First-principles data

[r2SCAN] La₃Cu₈Zn in P3m1, trigonal, neutral lanthanum-site vacancy (next to 12 Cu, 1 La and 3 Zn), 36 atoms per supercell: D(E) averaged from about 0.4 eV below to about 0.4 eV above E_F = 0.529 states/eV per atom